{"compound": "As2Te2S", "space_group": "R-3m, No. 166", "method": "the study of doping limits (r²SCAN+rVV10, against HSE06's band edges)", "n-type doping limit below the conduction band minimum [eV]": 0.44, "p-type Fermi level limit above E_v [eV]": 0.16, "lower of the n-type and p-type doping limits [eV]": 0.16}
{"compound": "ScAlCO", "space_group": "P63mc, No. 186", "method": "the study of doping limits (r²SCAN, against HSE06's band edges)", "n-type doping limit below the conduction band minimum [eV]": -0.59, "p-type Fermi level limit above E_v [eV]": 0.36}
{"compound": "CaZn2N2", "space_group": "P-3m1", "method": "the study of doping limits (r²SCAN, against HSE06's band edges)", "n-type doping limit below the conduction band minimum [eV]": 0.13, "p-type Fermi level limit above E_v [eV]": 0.08}
{"compound": "Sr4SnO6", "space_group": "R-3c, No. 167", "method": "the study of doping limits (r²SCAN, against HSE06's band edges)", "n-type doping limit below the conduction band minimum [eV]": 1.10, "p-type Fermi level limit above E_v [eV]": 1.26}
{"compound": "ScP5", "space_group": "P21/m, No. 11", "method": "the study of doping limits (r²SCAN, against HSE06's band edges)", "n-type doping limit below the conduction band minimum [eV]": -1.03, "p-type Fermi level limit above E_v [eV]": -0.08}
{"compound": "AgIn3As2Se2", "space_group": "P-4m2, No. 115", "method": "the study of doping limits (r²SCAN, against HSE06's band edges)", "n-type doping limit below the conduction band minimum [eV]": -0.65}
{"compound": "BiScS3", "space_group": "R3c, No. 161", "method": "the study of doping limits (r²SCAN, against HSE06's band edges)", "n-type doping limit below the conduction band minimum [eV]": 0.85, "p-type Fermi level limit above E_v [eV]": 0.28}
{"compound": "Cu2CdGeTe2S2", "space_group": "C2, No. 5", "method": "the study of doping limits (r²SCAN, against HSE06's band edges)", "n-type doping limit below the conduction band minimum [eV]": 0.42, "p-type Fermi level limit above E_v [eV]": 0.01, "larger of the n-type and p-type doping limits [eV]": 0.42}